DFT results

rSCAN predicts that 2H-AlP has an E − E_ZB of 5.39 meV/atom.
GFN1-xTB (tight binding) gives WZ AlAs an E − E_ZB of -0.56 meV/atom.
LDA gives rock-salt CdS [#225] an E − E_ZB of 28.72 meV/atom.
r²SCAN+D3(BJ) predicts that rock-salt ZnO [Fm-3m] has an E − E_ZB of 84.78 meV/atom.
PET-OMat-S (machine-learned potential) predicts that rock-salt ZnSe (remark: doubtful: it includes the strain energy of another functional's geometry) has an E − E_ZB of 314.4 meV/atom.
GGA-PBEsol predicts that rock-salt MgTe (rock-salt (B1) input geometry) has an E − E_ZB of -4.03 meV/atom.
PET-OMat-S (machine-learned potential) predicts that AlSb [#63] has an E − E_ZB of 174.2 meV/atom.
GFN1-xTB (tight binding) gives wurtzite BP an E − E_ZB of 18.72 meV/atom.
LDA gives wurtzite GaP [P63mc] (remark: doubtful: it includes the strain energy of another functional's geometry) an E − E_ZB of 9.32 meV/atom.
GGA-PBEsol gives ZnS [#181] an E − E_ZB of 163.5 meV/atom.
revPBE gives SiC [P63/mmc] (remark: doubtful: it includes the strain energy of another functional's geometry) an E − E_ZB of 797.0 meV/atom.
LDA predicts that BeSe [Fm-3m] (remark: doubtful: it includes the strain energy of another functional's geometry) has an E − E_ZB of 494.5 meV/atom.
PBEsol+D3(BJ) gives InSb-IV [Cmcm] (remark: doubtful: it includes the strain energy of another functional's geometry) an E − E_ZB of -24.37 meV/atom.
GFN1-xTB (tight binding) predicts that rock-salt InN [#225] (unrelaxed symmetry: Cmcm) has an E − E_ZB of 135.3 meV/atom.
GFN1-xTB (tight binding) predicts that w-BAs has an E − E_ZB of 16.82 meV/atom.
GGA-PBEsol gives GaSb [#119] (remark: doubtful: it includes the strain energy of another functional's geometry) an E − E_ZB of 135.9 meV/atom.
GGA-PBE gives ZnTe [#181] an E − E_ZB of 153.4 meV/atom.
PET-OMAD-S+D3(BJ) (machine-learned potential) predicts that BeS [#194] has an E − E_ZB of 406.0 meV/atom.
CHGNet 0.3.0 (machine-learned potential) predicts that wurtzite GaAs [#186] has an E − E_ZB of 0.72 meV/atom.
PET-OMAD-S (machine-learned potential) gives GaN [R-3m] an E − E_ZB of 538.2 meV/atom.
PBE+D3(BJ) predicts that CdO [#194] has an E − E_ZB of 278.1 meV/atom.
r²SCAN predicts that AlN [#187] (remark: doubtful: it includes the strain energy of another functional's geometry) has an E − E_ZB of 837.0 meV/atom.
SCAN gives wurtzite BeTe [#186] an E − E_ZB of 6.31 meV/atom.